Calculations on the Y-Li pair (Y_Al–Li_Al) in wurtzite AlN (charge -1, spin 1/2, about Cs symmetry, nucleus: Al with 4 N at 1.87 to 1.90 Å, 3.09 Å from the atom with the most spin) with HSE (remark: the isotropic part lacks core polarization) yield a ²⁷Al isotropic hyperfine coupling constant of 3.43 MHz and an axial part b of the aluminum-27 hyperfine interaction (A∥ = A_iso + 2b) of 0.40 MHz.